At the r2SCAN+rVV10 level, the (201) surface of Si(SeO3)2 in Pa-3 shows a surface energy γ of 1.0 J m-2.